At the r2SCAN+rVV10 level, monoclinic (P21/c) Hf0.5Zr0.5O2 where Gd and Sc occupy 6.25% and 6.25% of the cation sites and compensating vacancies occupy 3.12% of the O sites (stress-free, Hf14Zr14Gd2Sc2O62 SQS supercell, one configuration) shows a mean Bader charge of Gd of 2.19 e, a mean Bader charge of Hf of 2.71 e, a mean Bader charge of Zr of 2.67 e, a mean Bader charge of Sc of 2.12 e and a mean Bader charge of O of -1.36 e.

According to r2SCAN+rVV10, the polar Pca2₁ phase of HfO2 with 12.5 cat.% Gd and compensating vacancies on 3.12% of O sites ((001) film, biaxial strain ε = +2%, one quasi-random cation arrangement in a Hf28Gd4O62 cell) has a mean Bader charge of Gd of 2.21 e, a mean Bader charge of Hf of 2.72 e and a mean Bader charge of O of -1.37 e.

According to r2SCAN+rVV10, tetragonal P42/nmc Hf0.5Zr0.5O2 with Gd substituting 6.25% of the cation sites and charge-compensating vacancies on 1.56% of the O sites (in-plane lattice fixed to the polar phase's (111) plane at -3% biaxial strain, most stable orientation of this phase, one Hf15Zr15Gd2O63 special quasirandom structure) (remark: the tetragonal cell is distorted, and is tetragonal only on average) has a mean Bader charge of Gd of 2.22 e, a mean Bader charge of Hf of 2.72 e, a mean Bader charge of Zr of 2.69 e and a mean Bader charge of O of -1.36 e.

At the r2SCAN+rVV10 level, polar orthorhombic (Pca21) ZrO2 with Gd on 12.5% of the cation sites and Nb on 12.5% of the cation sites (stress-free, one quasi-random Zr24Gd4Nb4O64 cell) shows a mean Bader charge of Gd of 2.21 e, a mean Bader charge of Zr of 2.69 e, a mean Bader charge of Nb of 2.87 e and a mean Bader charge of O of -1.33 e.

According to r2SCAN+rVV10, monoclinic (P21/c) Hf0.5Zr0.5O2 where Gd and Ce occupy 6.25% and 3.12% of the cation sites and compensating vacancies occupy 1.56% of the O sites (stress-free, Zr15Hf14Gd2CeO63 SQS supercell, one configuration) has a mean Bader charge of Gd of 2.20 e, a mean Bader charge of Hf of 2.71 e, a mean Bader charge of Zr of 2.68 e, a mean Bader charge of Ce of 2.39 e and a mean Bader charge of O of -1.35 e.

At the r2SCAN+rVV10 level, the polar Pca2₁ phase of HfO2 with 6.25 cat.% Gd and compensating vacancies on 1.56% of O sites ((001) film, biaxial strain ε = +1%, one quasi-random cation arrangement in a Hf30Gd2O63 cell) shows a mean Bader charge of Gd of 2.20 e, a mean Bader charge of Hf of 2.73 e and a mean Bader charge of O of -1.37 e.

At the r2SCAN+rVV10 level, the P21/c monoclinic phase of Hf0.5Zr0.5O2 with Gd dopants at 12.5% of cation sites and charge-neutralizing O vacancies at 3.12% of sites (stress-free, Hf14Zr14Gd4O62 SQS supercell, one configuration) shows a mean Bader charge of Gd of 2.20 e, a mean Bader charge of Hf of 2.71 e, a mean Bader charge of Zr of 2.67 e and a mean Bader charge of O of -1.36 e.